Computed values

When GdCuIn [P-62m] is calculated with r²SCAN, the net magnetization is 1.40 T and the spin polarization at E$_{F}$ is -21 %.
We ran r²SCAN on RhPt9Al2 [P4/mmm] and found that its net magnetization is 0.15 T and its spin polarization at E$_{F}$ is -19 %.
We ran r²SCAN on Fe$_{2}$Pd$_{2}$Au [C2/m] and found that its net magnetization is 1.13 T and its spin polarization at E$_{F}$ is -46 %.
When Ba4InPu3O12 [Im-3m] is calculated with r²SCAN, the net magnetization is 0.39 T and the spin polarization at E$_{F}$ is 100 %.